Calculated properties

With r²SCAN on HSE06 geometries, we obtain for Cu at an interstitial site adjacent to Al incorporated on the Hf sublattice in m-HfO2 (charge +3, spin 1/2, about C1 symmetry, nucleus: Cu with 5 O at 1.80 to 2.36 Å, 1 Al at 2.53 Å and 1 Hf at 2.68 Å, part of the defect, 3.24 Å from the atom with the most spin) (remark: transition-metal guests' couplings missed their lab check) an isotropic hyperfine coupling constant a_iso for ⁶³Cu of -2.06 MHz and a dipolar ⁶³Cu hyperfine coupling A_dip (A∥ = A_iso + 2A_dip) of -2.29 MHz.